Crystal  Space group  Case  Method  Remark  Result
alpha-sodium disulfide  -  Cl substituting for S (site 2 of 2), x_Cl = 16.7%  DFT-PBEsol  doubtful  net spin moment of the cell 0.200 μB; largest spin moment on one atom 0.091 μB
InAlO2  P63/mmc  neutral Al vacancy, 32-atom cell  PBE+D3(BJ)  doubtful: the moment doesn't fit the electron count, so bands are partly filled on this k-mesh  net spin moment of the cell 1.5 μB; largest spin moment on one atom 0.228 μB
monoclinic Al2Ga2PAs3  No. 6  neutral Al on the As site (site 1 of 3), 32 atoms per supercell  DFT (LDA)  doubtful: the moment doesn't fit the electron count, so bands are partly filled on this k-mesh  net spin moment of the cell 0.796 μB; largest spin moment on one atom 0.073 μB
cubic germanium nitride  No. 220  neutral interstitial F atom, 28 atoms per supercell  DFT-PBE  -  net spin moment of the cell 1 μB; largest spin moment on one atom 0.092 μB
cubic ordered LiBr0.75Cl0.25  No. 221  S substituting for Br, 1/12 substitution  DFT-PBE  -  net spin moment of the cell 0.996 μB; largest spin moment on one atom 0.454 μB
Cd3MgZn2S4Se2  P3m1  neutral Zn-on-Se antisite (next to 1 Mg and 3 Zn), 36-atom cell  r2SCAN+D4  doubtful  net spin moment of the cell 0.459 μB; largest spin moment on one atom 0.045 μB
orthorhombic Ba2ZrTiO6  No. 25  vanadium substituting for Ti, 1/4 substitution  DFT-PBEsol  -  net spin moment of the cell 1 μB; largest spin moment on one atom 0.659 μB
In2Ga2Se3Te  -  As substituting for Se (site 3 of 3) in a sheet, x_As = 8.33%  DFT-PBEsol  doubtful  net spin moment of the cell 0.500 μB; largest spin moment on one atom 0.067 μB
trigonal ordered Cd0.5Zn0.5O  No. 156  neutral Cd vacancy, 36 atoms per supercell  PBEsol+D3(BJ)  doubtful: the moment doesn't fit the electron count, so bands are partly filled on this k-mesh  net spin moment of the cell 1.856 μB; largest spin moment on one atom 0.321 μB
θ-Al2O3  C2/m  Hg substituting for Al (6-fold site), 1 in 12  DFT (LDA)  -  net spin moment of the cell 1 μB; largest spin moment on one atom 0.185 μB
triclinic SbTiNbO6  No. 2  N substituting for O (site 4 of 6), x_N = 4.17%  DFT-PBEsol  -  net spin moment of the cell 1.001 μB; largest spin moment on one atom 0.490 μB
Mg2Zn5O7  R3m  Cu substituting for Zn (site 5 of 5), 1 in 15  DFT-r2SCAN  -  net spin moment of the cell 1 μB; largest spin moment on one atom 0.655 μB
Ga2SeS  P-6m2  Cl substituting for S, 1 in 8  vdW-DF-cx  doubtful: the moment doesn't fit the electron count, so bands are partly filled on this k-mesh  net spin moment of the cell 0.560 μB; largest spin moment on one atom 0.099 μB
cubic gallium phosphide  -  neutral Ga vacancy, 32 atoms per supercell  DFT-PBE  doubtful: the moment doesn't fit the electron count, so bands are partly filled on this k-mesh  net spin moment of the cell 1.888 μB; largest spin moment on one atom 0.174 μB
GaAl2N3  P3m1  Hg substituting for Ga, 1 in 4  DFT-PBEsol  -  net spin moment of the cell 0.999 μB; largest spin moment on one atom 0.205 μB
orthorhombic SnGe2SiO8  No. 44  B substituting for Ge (site 2 of 2), x_B = 25%  HSE03  doubtful  net spin moment of the cell 0.999 μB
orthorhombic sodium germanate  No. 36  Ga substituting for Ge, 1/6 substitution  revPBE+D3(BJ)  -  net spin moment of the cell 1 μB; largest spin moment on one atom 0.325 μB
m-zirconia  -  neutral Zr vacancy, 24 atoms per supercell  DFT-PBE  -  net spin moment of the cell 0.004 μB; largest spin moment on one atom 0.003 μB
β-indium monoselenide  -  P substituting for Se, 1/16 substitution  B3LYP  doubtful  net spin moment of the cell 0.500 μB; largest spin moment on one atom 0.143 μB
orthorhombic RbNa2BO3  No. 59  Ge substituting for B, 1/4 substitution  RPBE  -  net spin moment of the cell 1 μB; largest spin moment on one atom 0.380 μB
rhombohedral Zn3InAlO6  No. 160  Tl substituting for Zn (site 1 of 3), 1/12 substitution  PBEsol0  doubtful  net spin moment of the cell 0.500 μB; largest spin moment on one atom 0.075 μB
trigonal MgCdSTe  No. 156  Ag substituting for Cd, +1% biaxial strain in the (0001) plane (indexed on the ordered cell), 25% Ag doping  DFT-PBE  doubtful  net spin moment of the cell 0.129 μB; largest spin moment on one atom 0.027 μB
lead bromide  -  Sb substituting for Pb in a sheet, x_Sb = 11.1%  DFT-HSE06  doubtful  net spin moment of the cell 1 μB
tetragonal BST50  No. 107  neutral Ti vacancy, 30 atoms per supercell  PBE0  doubtful  net spin moment of the cell 0.250 μB; largest spin moment on one atom 0.213 μB